DFT results

* orthorhombic BaAg2SiTe2Se2 in Fmm2, no. 42: r2SCAN+rVV10 density 5.78 g/cm³
* tetragonal Ga3Sn5 intermetallic in P4/mmm, no. 123: r2SCAN meta-GGA density 6.93 g/cm³